DFT results

Q: What does DFT-PBEsol give for CoAg3TiAl3 [P2] (remark: doubtful: the cell and its end members may not have kept one structure)?
A: The energy of mixing ΔE$_{mix}$ (reference states: CoAg$_{3}$Al$_{4}$ and CoAg$_{3}$Ti$_{4}$, both in space group C222) is -25.81 meV atom⁻¹.